DFT results

Q: What does MS1 give for K2YScTe8 [P422, no. 89]?
A: The energy relative to the composition-weighted average of KScTe4 and KYTe4 in their P4/nbm forms is 0.976 meV per atom.